Calculated properties

rev-vdW-DF2//r²SCAN+rVV10 gives the reaction 1/2 N2(g) → N(surface) on aluminum (110) surface, bare before adsorption, with 17.8 × 10¹⁴ N atoms/cm² adsorbed (0.90 nm² surface cell) (remark: r2SCAN+rVV10 missed its lab check; a rebuilt layer, which a real surface needn't reach) a cumulative average reaction energy up to this coverage, starting from zero of -2.27 eV and a mean differential reaction energy over the coverage step from 13.3 per nm² to this coverage of -2.49 eV.